DFT results

HSE06 on r²SCAN geometries run on amorphous InGaZnO4, In atom (bonded to 5 O; to 6 O without the defect; 2.65 Å from the defect) at an O vacancy holding one H (charge +1; as H on metal; the missing O was bonded to 2 In and 2 Zn; nearest metals In at 2.0 Å, Zn at 2.2 Å, Zn at 2.2 Å, In at 2.6 Å and Zn at 3.2 Å) (remark: such values missed their lab check, which had only other elements; a learned potential made the glass) finished: C_Q(¹¹⁵In) = 186 MHz